Task: estimate the r²SCAN+rVV10 result for a Cr₅B₃(001)/tungsten trioxide (001) stack.
Answer: minimum distance across the interface d_min 1.91 Å and interface dipole -1.30 eV

Task: estimate the r²SCAN+rVV10 result for a ThGe(100)/tetragonal hafnium oxide (001) stack.
Answer: minimum distance across the interface d_min 2.26 Å and interface dipole -0.30 eV

Task: estimate the r²SCAN+rVV10 result for a vanadium aluminum carbide (0001)/titanium dioxide (101) [I4₁/amd] stack.
Answer: minimum distance across the interface d_min 1.84 Å and interface dipole -0.21 eV

Q: What does r²SCAN+rVV10 give for an indium monotelluride (110)/BST50(100) [perovskite (110)] stack?
A: The minimum distance across the interface d_min is 2.11 Å and the interface dipole is 0.62 eV.